- HfZr7N8 (space group P-6m2, No. 187): GGA-PBEsol elastic constant C33 551.6 GPa, elastic constant C44 127.2 GPa, Poisson's ratio (Hill) 0.249